DFT results

formula & symmetry & case & theory & remark & result \\
\hline
HfO₂ & Pca2₁, no. 29 & Ta(Hf), M_tot = 0 μ_B at q = -3, M_tot = 1 μ_B at q = -4 & HISS & - & offset ΔQ of the potential energy curve minima for charge states -3 and -4 7.87 amu^½ Å; maximum atomic displacement between charge states -3 and -4 0.43 Å \\
β-N₄Si₃ & - & Ag(Si), M_tot = 1 μ_B at q = -2, M_tot = 0 μ_B at q = -3 & HSE06 & - & offset ΔQ of the potential energy curve minima for charge states -2 and -3 1.90 amu^½ Å; maximum atomic displacement between charge states -2 and -3 0.17 Å \\
4H-CSi & - & Hᵢ-C(Si) pair, Si_k site, net magnetic moment 1 μB when the charge is 0 and 0 μB when it is -1 & DD-r2SCAN & - & offset ΔQ of the potential energy curve minima for charge states 0 and -1 1.04 amu^½ Å; maximum atomic displacement between charge states 0 and -1 0.37 Å \\
diamond cubic Si & - & V(Si)-Te(Si) pair, M_tot = 2 μ_B at q = 0, M_tot = 1 μ_B at q = -1 & DD-r2SCAN & the spin is unsure & offset ΔQ of the potential energy curve minima for charge states 0 and -1 2.51 amu^½ Å; maximum atomic displacement between charge states 0 and -1 0.15 Å \\
wurtzite GaN & - & V(Ga)-Mn(Ga) pair, M_tot = 5 μ_B at q = 0, M_tot = 4 μ_B at q = -1 & HSE06 & the spin is unsure & offset ΔQ of the potential energy curve minima for charge states 0 and -1 1.73 amu^½ Å; maximum atomic displacement between charge states 0 and -1 0.12 Å \\
quartz (O₂Si) & P3₂21, no. 154 & Pd(Si), M_tot = 0 μ_B at q = -2, M_tot = 1 μ_B at q = -3 & HSE06 & an unsure charge correction; a lower state was found & offset ΔQ of the potential energy curve minima for charge states -2 and -3 11.83 amu^½ Å; maximum atomic displacement between charge states -2 and -3 1.20 Å \\